Simulation summary

Within DFT (PBEsol), the ordered Ge0.5Si0.5P (010) surface (No. 8) (5.2 Å film) is found to have a mean distance to the closest neighbouring atom of 2.315 Å, a separation of the film's two opposite outermost atomic planes of 3.422 Å and a smallest interatomic separation of 2.267 Å.

calcite-type InBO3 (R-3c) was studied in DFT (PBEsol) (remark: doubtful: it includes the strain energy of another functional's geometry), where its formation energy per atom equals -2.13 eV/atom.

the ordered NaMgSb0.5As0.5 (110) surface (No. 51) (4.5 Å film) was studied in DFT (PBEsol), where its surface energy per unit area equals 0.51 J m-2.

the ordered Cd0.2Hg0.8S (100) surface (No. 44) (6.2 Å film) was studied in DFT (r2SCAN), where its calculated minimum direct band gap equals 1.296 eV.

Within DFT (PBEsol), a (110) film of Fe3Al (about 8 Å thick, with Li for the outermost Fe) is found to have a net magnetic moment μ of 0.75 μB per atom.

Co4AlFe3 intermetallic (No. 229) was studied in DFT (PBE), where its formation energy per atom equals -0.19 eV/atom.

Within PET-OMat-S (machine-learned potential), tantalum tungsten nitride (TaW2N3) (No. 6) is found to have a volume per atom of 10.6 Å³ per atom.

Ca6As3BrCl2 (P31m) was studied in PET-OMat-S (machine-learned potential), where its bulk modulus B0 equals 32 GPa.

Within DFT (PBE), palladium nickel silicide (PdNiSi) (No. 157) is found to have an electronic density of states near the Fermi level (within about 0.4 eV) of 0.233 states/eV per atom.

the zinc blende copper monochloride (110) surface (7.5 Å film) was studied in DFT (r2SCAN), where its mean distance to the closest neighbouring atom equals 2.221 Å, its separation of the film's two opposite outermost atomic planes equals 6.271 Å and its smallest interatomic separation equals 2.205 Å.

A neutral indium monovacancy (VIn) in indium gallium zinc oxide (No. 160) (28-atom cell) was studied in DFT (PBE), where its cell spin magnetic moment equals 3.001 Bohr magnetons and its maximum spin magnetic moment on a single atom equals 0.422 Bohr magnetons.

The (110) surface of TiNiSi (F-43m) (7.9 Å film) was studied in DFT (PBEsol), where its CBM depth below vacuum equals 4.04 eV.

Within DFT (r2SCAN), CSSiZn (No. 160) is found to have an electronic density of states near the Fermi level (within about 0.4 eV) of 0.163 states/eV per atom.

The (010) surface of HfTiO4 (P21/m) (7.7 Å film) was studied in DFT (PBEsol), where its VBM depth below vacuum equals 7.47 eV.

ordered Hf0.5Zr0.5O2 (No. 11) was studied in HSE06@PBE, where its calculated energy band gap equals 6.27 eV.

Within DFT (PBEsol), a (110) film of tantalum(IV) carbide (about 8 Å thick, with Ti for the outermost Ta) is found to have a work function of 3.71 eV.